Calculated properties

Ni5Ru [Cmmm, No. 65] by DFT (r2SCAN) => reflectance (450 nm) 67 %, reflectance (550 nm) 67 %, reflectance (633 nm) 69 %, reflectance (650 nm) 70 %
AgPdTeO6 [P-31c, No. 163] by DFT (r2SCAN) => magnetisation 0.11 T, spin polarisation at Fermi level -97 %
Ti4Mn2In5 [P2/m, No. 10] by DFT (r2SCAN) => mean Bader charge (Ti) 1.07 e, mean Bader charge (Mn) -0.90 e, mean Bader charge (In) -0.50 e
Pt2GaSn [P21/m] by DFT (r2SCAN) => field gradient Vzz (Ga) -6.91 ×10²¹ V/m², field gradient's asymmetry (Ga) 0.41, quadrupole coupling size (Ga) 28.6 MHz, highest NQR line (Ga) 14.7 MHz, field gradient Vzz (Sn) 8.61 ×10²¹ V/m², field gradient's asymmetry (Sn) 0.42
Y3Mg3AgGa2 [P-62m, No. 189] by DFT (r2SCAN) => field gradient Vzz (Y) -5.09 ×10²¹ V/m², field gradient's asymmetry (Y) 0.74, field gradient Vzz (Mg) 0.10 ×10²¹ V/m², field gradient's asymmetry (Mg) 0.42, quadrupole coupling size (Mg) 0.462 MHz, highest NQR line (Mg) 0.134 MHz
LiEuGe2 [Pnma, No. 62] by DFT (r2SCAN) => largest spin moment within a sphere 6.76 μB, best other order less best altermagnet -0.9 meV per magnetic atom
CaRh6Si4 [P-6m2, No. 187] by DFT (r2SCAN) => formation energy -1.0 eV per atom
Ba4CdRu3O12 [C2/m, No. 12] by DFT (r2SCAN) => electron mass (along b) 12 m_e, electron mass (at 2° from a) 13 m_e, electron mass (at 2° from the normal to the ab plane) 35 m_e
CaNi2Ga2B [P4/mmm, No. 123] by DFT (r2SCAN) => wavelength (dip in reflectance) 440 nm, reflectance (dip in reflectance) 41 %
KMgScS3 [P2_1/m, No. 11] by r²SCAN+rVV10 => distance to the next valence band 0.19 eV
Na4Bi3MnSe8 [R-3m] by r²SCAN+rVV10 => magnetisation 0.12 T, spin polarisation at Fermi level 100 %
BaCu(PO4)Cl [P212121] by r²SCAN+U => electrons per atom (filled shells, O 2p) 5.1, band centre from the valence band top (filled shells, O 2p) -3.25 eV, electrons per atom (filled shells, Cl 3p) 5.8, band centre from the valence band top (filled shells, Cl 3p) -0.89 eV
P2Te3O11 [P2_1/c, No. 14] by DFT (r2SCAN) => elastic constant (C11) 84.6 GPa, elastic constant (C12) 11.9 GPa, elastic constant (C13) 25.3 GPa, elastic constant (C22) 93.5 GPa, elastic constant (C23) 2.5 GPa, elastic constant (C33) 81.1 GPa
Nb4AgGaC2 [P-6m2, No. 187] by DFT (r2SCAN) => reflectance (450 nm) 48 %, reflectance (550 nm) 46 %, reflectance (633 nm) 49 %, reflectance (650 nm) 50 %
Mg4CuAu3 [R-3m, No. 166] by DFT (r2SCAN) => mean Bader charge (Mg) 1.61 e, mean Bader charge (Cu) -0.86 e, mean Bader charge (Au) -1.85 e
Sc3AlC3 [Pnma, No. 62] by DFT (r2SCAN) => electron density of states mass 0.49 m_e, effective density of conduction states at 300 K 8.7e+18 per cm³, distance to the next conduction band 0.38 eV, hole mass 0.58 m_e, hole density of states mass 2.1 m_e, effective density of valence states at 300 K 7.6e+19 per cm³
HfNbPt4 [C2/m, No. 12] by DFT (r2SCAN) => formation energy -0.9 eV per atom
Au(H5O2)(NO3)4·H2O [C2/c] by r²SCAN+SOC => valence spin splitting 0.00 meV, valence spin splitting coefficient α 0.00 eV Å, conduction spin splitting 0.00 meV, conduction spin splitting coefficient α 0.00 eV Å
Ba4AgBi3O12 [Im-3m, No. 229] by DFT (r2SCAN) (remark: metallic, and in good metals electrons carry most of the heat) => bulk over shear modulus 2.03, longitudinal sound speed 4.99 km/s, transverse sound speed 2.72 km/s, mean sound speed 3.03 km/s, Debye temperature 360 K, minimum lattice thermal conductivity 0.92 W/(m K)
Eu2H3Br [P-3m1, No. 164] by DFT (r2SCAN) => electron mass (in the ab plane) 0.63 m_e, electron mass (along c) 0.53 m_e
Ni3Pt5 [Cmmm, No. 65] by DFT (r2SCAN) => magnetisation 0.49 T, spin polarisation at Fermi level -53 %
Zr2NiPdAu2In2 [P-4m2] by DFT (r2SCAN) => electrons per atom (filled shells, Zr 4d) 3.1, band centre from the Fermi level (filled shells, Zr 4d) -2.64 eV, electrons per atom (filled shells, Ni 3d) 8.9, band centre from the Fermi level (filled shells, Ni 3d) -1.52 eV, electrons per atom (filled shells, Pd 4d) 9.3, band centre from the Fermi level (filled shells, Pd 4d) -3.19 eV
C32H36FeN4 [P-1, No. 2] by r²SCAN+rVV10 => mean Bader charge (N) -1.29 e, mean Bader charge (H) 0.01 e, mean Bader charge (Fe) 1.28 e, mean Bader charge (C) 0.10 e
CmTlPo2 [R-3m, No. 166] by r²SCAN+rVV10 => electron mass (in the ab plane) 0.47 m_e, electron mass (along c) 2.9 m_e